DFT results

Ga3Co2Fe [P4/mmm] | r2SCAN | calculated band gap: 0.0 eV
IrFeNi6 [P-3m1] | BEEF-vdW (remark: doubtful: it includes the strain energy of another functional's geometry) | formation energy: 0.0 eV per atom
In2Au3PdCa2 [P3m1], (0001) plane strained biaxially by -1% | rev-vdW-DF2 | calculated band gap: 0.0 eV
Ca8Zn6AlCd [Cmmm] | PBEsol | density of states within about 0.4 eV of the Fermi level: 0.651 states/eV per atom
GaIn4B2P7 [Imm2], (010) plane strained biaxially by +2% | PET-MAD-S 1.6+D3(BJ) (machine-learned potential) | volume: 21 Å³ per atom
InHf3P [Cmcm] | HISS | calculated band gap: 0.0 eV
C5H4F2OS2 [C2/c] | LDA (remark: doubtful: it includes the strain energy of another functional's geometry) | formation energy: -0.5 eV per atom
W2FeB2 [P4/mbm], +1.5% uniaxial strain along [001], other dimensions held | mBEEF | density of states within about 0.2 eV of the Fermi level: 0.409 states/eV per atom | spin polarisation near the Fermi level: -16.57 % | largest spin moment on one atom: 1.889 μB
Zn4CdO5 [Immm], +1.5% [010] uniaxial strain | r2SCAN | lattice constant a: 3.048 Å | lattice constant b: 4.501 Å | lattice constant c: 15.39 Å | density: 7.138 g/cm³ | mean distance to the nearest neighbour: 2.115 Å | shortest distance from Cd to its first shell of neighbours: 2.251 Å
Au6NiPd [I4/mmm] | WC | density of states within about 0.2 eV of the Fermi level: 0.489 states/eV per atom
B2CSe [I-42d] | r2SCAN | hole mass (harmonic mean over directions): 0.332 m_e
Fe2S3N [C2/m], C2/m-ordered, unlike-pair fraction 50% | PET-OMat-S (machine-learned potential) | transverse speed of sound in a polycrystal: 5.055 km/s | elastic Debye temperature: 726.2 K
FeNiSe [P-3m1] | PBEsol+DMFT | largest lasting moment of a d shell in the paramagnet: 2.376 μB | largest instantaneous moment of a d shell: 2.640 μB
Al3GaIn3As7 [R3m] | HSE06 | density: 4.809 g/cm³ | mean distance to the nearest neighbour: 2.499 Å | lattice constant a: 4.141 Å | lattice constant c: 71.13 Å | mean distance from the As site to its 4 nearest neighbours: 2.539 Å
TiW6Al [P4/mmm] | RPA@r2SCAN | formation energy: 0.1 eV per atom
Ru2Pt2GeSi3 [Pm] | MACE-MPA-0 (machine-learned potential) | lowest optical phonon at the zone centre (negative if imaginary): 61.37 cm⁻¹